MoSnSi in P3212, Bi substituting for Sn, 1 in 9 by DFT (r2SCAN) => substitutional energy 1.94 eV
ordered W0.25Mo0.75S0.75Se1.25 in P3m1, As_S defect (site 3 of 3), on 1 of 9 sublattice sites by LAK (remark: doubtful: it includes the strain energy of another functional's geometry) => substitutional energy 1.78 eV
K2PdCl4 in P4/mmm, Sb_Pd defect, on 1 of 4 sublattice sites by PET-OMat-S (machine-learned potential) => substitutional energy 0.23 eV
ScVBr6 in P-31m, Mg_Sc defect, on 1 of 6 sublattice sites by DFT (r2SCAN) (remark: doubtful: it includes the strain energy of another functional's geometry) => substitutional energy 2.59 eV